[r2SCAN] Ir migration along the Σ5 (310)[001] symmetric tilt grain boundary in fcc Rh (remark: this method missed its lab check): energy of substitutional Ir relative to the lowest-energy Ir configuration there = 0.00 eV, energy difference between the Ir interstitial or interstitialcy and the most stable state of Ir there = 1.12 eV